Calculated properties

HfZrTi2Mn8 [No. 156] was studied in r²SCAN, where its largest atomic moment equals 3.14 μB, its magnetisation equals 0.00 T and its size of the spin polarisation at Fermi level equals 0.00 %.

MgSi3 [No. 14] was studied in r²SCAN, where its volume equals 20.5 Å³/atom.

The (10-10) face of NiAs-type chromium(II) selenide was studied in r2SCAN+rVV10, where its work function equals 4.80 eV.

Within r²SCAN, the (100) face of Sc2ZnAl3 [No. 69] is found to have a surface energy of 1.46 J/m2.

Pd3Cd [No. 194] was studied in r²SCAN, where its excess of the states just below the Fermi level over those just above equals 41 % and its density of states on the side that has fewer equals 0.52 per eV per atom.

In the lab, Sc2O3 (Ia-3) shows a formation enthalpy of -455.6 kcal/mol (298 K). scandia [No. 185] was studied in r²SCAN, where its formation energy equals -3.74 eV/atom.

Within r²SCAN, CsRbSrSi4 [No. 4] is found to have a volume of 33.6 Å³/atom.

Within r²SCAN, CaMgRh2O5 [No. 11] is found to have a computed band gap of 1.42 eV.

Within r2SCAN+rVV10, SiS [Cmcm] is found to have a volume of 22.2 Å³/atom.

Within r2SCAN+U, by a search for non-collinear orders, CsFeO2 [No. 136] is found to have a net moment with spins free to turn of 0.00 μB per formula unit.

Within r²SCAN, Ce6Fe2Ga [C2/m] is found to have a density of 8.13 g/cm³, an energy above competing phases of 27 meV/atom and a cohesive energy of 4.12 eV/atom.

The (001) face of CaCd4O5 [No. 87] was studied in r²SCAN, where its surface energy equals 0.75 J/m2.